{"compound": "a-Al13.4Sr11.9Ta7.6Si5.4O61.8", "method": "HSE06", "remark": "a learned potential made the glass", "calculated E_g including tail states [eV]": 5.41}
{"compound": "a-Hf26.1Lu12.8O40.3N20.8", "method": "r²SCAN with HSE06's shift", "remark": "a learned potential made the glass", "calculated optical band gap (Tauc) [eV]": 3.50, "n (λ = 633 nm)": 2.318}
{"compound": "a-Si25.9Ca15.2O43N15.9", "method": "r²SCAN with HSE06's shift", "remark": "a learned potential made the glass", "calculated optical band gap (Tauc) [eV]": 5.37, "n (λ = 633 nm)": 1.747}
{"compound": "amorphous 41.7Al2O3-25Y2O3-33.3SiO2 (mol%)", "method": "r2SCAN", "remark": "a learned potential made the glass", "DC dielectric constant": 10.1}
{"compound": "amorphous Al35Ta35La20Si10 oxide", "method": "HSE06", "remark": "a learned potential made the glass", "calculated E_g including tail states [eV]": 5.04}
{"compound": "a-Si27.7Al12.5O31.1N28.7", "method": "r2SCAN", "remark": "a learned potential made the glass", "DC dielectric constant": 7.53}
{"compound": "amorphous germanium-silicon-selenium (21 at.% Ge, 39 at.% Si and 40 at.% Se)", "method": "r2SCAN", "remark": "a learned potential made the glass", "DC dielectric constant": 11.9}
{"compound": "a-Hf33.5Lu5.9O30.3N30.3", "method": "r²SCAN+rVV10", "remark": "a learned potential made the glass", "dens. [g/cm^3]": 10.03, "Young's modulus [GPa]": 153, "mean number of nearest neighbours around a cation": 5.83, "mean bond length ⟨d⟩ [Å]": 2.157, "formation energy per atom (E_form) [eV/atom]": -2.70}
{"compound": "amorphous Sb20Ge16Se64", "method": "r²SCAN with HSE06's shift", "remark": "a learned potential made the glass", "n (λ = 1550 nm)": 2.777}
{"compound": "a-Si17.4Mg11.2Al6.6B3.5O61.2", "method": "r2SCAN", "remark": "a learned potential made the glass", "DC dielectric constant": 6.27}
{"compound": "amorphous Zn32Sn26In23W19 oxide", "method": "r²SCAN with HSE06's shift", "remark": "a learned potential made the glass", "calculated optical band gap (Tauc) [eV]": 3.44, "n (λ = 633 nm)": 2.039}
{"compound": "amorphous Fe70Zr16B14", "method": "r2SCAN", "remark": "a learned potential made the glass", "dens. [g/cm^3]": 7.248, "CN_avg": 12.1, "mean bond length ⟨d⟩ [Å]": 2.608, "formation energy per atom (E_form) [eV/atom]": 0.00887}